DFT results

Task: estimate the r2SCAN result for tungsten substituting for gold in blue gold (AuIn₂) (sublattice concentration 1/8).
Answer: lattice parameter a 6.561 Å, mean dopant-site bond length (CN = 8) 2.789 Å and change in cell volume per atom -0.578 %

Q: What does r2SCAN give for silicon substituting for carbon in Nb₃Mo₃CN₅ (space group P3m1) (sublattice concentration 1/4)?
A: The lattice parameter a is 2.968 Å, the cell length c is 16.68 Å, the mean dopant-site bond length (CN = 6) is 2.331 Å and the change in cell volume per atom is 2.111 %.

Q: What does r2SCAN give for phosphorus substituting for sulfur in Ag₂Cu₂TiS₄ (space group I4̄2m) (sublattice concentration 1/16)?
A: The lattice parameter a is 5.536 Å, the cell length c is 11.67 Å, the mean dopant-site bond length (CN = 5) is 2.352 Å and the change in cell volume per atom is 0.065 %.

Task: estimate the r2SCAN result for chromium substituting for tungsten in TaWV₂C₄ (space group P2/m) (sublattice concentration 1/4) (remark: doubtful).
Answer: lattice parameter a 5.241 Å, unit-cell parameter b 3.038 Å, cell length c 5.251 Å, mean dopant-site bond length (CN = 6) 2.137 Å and change in cell volume per atom -0.362 %

Q: What does r2SCAN give for In₃Bi₃Se₈ (space group R3̄m)?
A: The lattice parameter a is 8.510 Å and the cell length c is 20.43 Å.

Q: What does r2SCAN give for thallium substituting for cadmium in Cu₂CdSnTe₄ (space group I4̄2m) (sublattice concentration 1/5)?
A: The lattice parameter a is 6.277 Å, the cell length c is 12.41 Å, the mean dopant-site bond length (CN = 4) is 2.967 Å and the change in cell volume per atom is 1.094 %.

Task: estimate the HSE06 result for MgCd₂Hg₂Te₅ (space group R3m).
Answer: lattice parameter a 4.632 Å, cell length c 56.54 Å, D_calc 6.108 g/cc, average nearest-neighbor distance 2.829 Å and shortest interatomic distance 2.804 Å

Q: What does r2SCAN give for Mg3Au2Zn4 (space group C2/m)?
A: The lattice parameter a is 12.80 Å, the unit-cell parameter b is 4.270 Å and the cell length c is 6.153 Å.

Q: What does r2SCAN give for Nb3VGa2C2 (space group P3m1)?
A: The lattice parameter a is 3.089 Å, the cell length c is 13.37 Å, the D_calc is 7.412 g/cc, the average nearest-neighbor distance is 2.292 Å and the shortest interatomic distance is 2.047 Å.

Task: estimate the r2SCAN result for AuGeAs₂ (space group I4̄2d).
Answer: lattice parameter a 5.844 Å and cell length c 11.11 Å

Q: What does r2SCAN give for aluminum substituting for iron in PdFeCl₄ (space group I4̄) (sublattice concentration 1/4) (remark: doubtful)?
A: The lattice parameter a is 7.118 Å, the cell length c is 6.303 Å and the mean dopant-site bond length (CN = 4) is 2.163 Å.

Task: estimate the HSE06 result for phosphorus substituting for sulfur in magnesium monosulfide (space group P4₂/mnm) (sublattice concentration 1/16).
Answer: lattice parameter a 6.832 Å, cell length c 4.079 Å, mean dopant-site bond length (CN = 4) 2.552 Å and change in cell volume per atom 0.729 %

Q: What does r2SCAN give for TaNbN2 (space group P321)?
A: The lattice parameter a is 5.213 Å and the cell length c is 5.817 Å.

Q: What does r2SCAN give for In substituting for Al (4-fold site) in Sr2Pt4CuAl3 (space group P-4m2) (1 in 12)?
A: The lattice parameter a is 4.353 Å, the cell length c is 10.31 Å, the mean dopant-site bond length (CN = 4) is 2.706 Å and the change in cell volume per atom is 0.989 %.

Q: What does r2SCAN give for LaNiCu₁₁ (space group P1̄)?
A: The lattice parameter a is 4.809 Å, the unit-cell parameter b is 6.362 Å and the cell length c is 6.491 Å.

Task: estimate the r2SCAN result for bromine substituting for carbon (site 1 of 2) in ε-tungsten hemicarbide (sublattice concentration 1/9).
Answer: lattice parameter a 5.358 Å, cell length c 4.803 Å, mean dopant-site bond length (CN = 6) 2.451 Å and change in cell volume per atom 6.007 %